Simulation summary

## CuBr(110)/AlGaAs2(100) [zincblende (110)]
r2SCAN+rVV10 results
remark: not checked against measurements
valence band discontinuity ΔE_v (positive if higher in the film): 0.08 eV
conduction band discontinuity ΔE_c (positive if higher in the film): -0.43 eV

## YCuS2(001) covered by Pt2Te3(0001)
r2SCAN+rVV10 results
remark: this method failed a lab check: work of separation
ideal work of separation (W_sep): 0.36 J/m²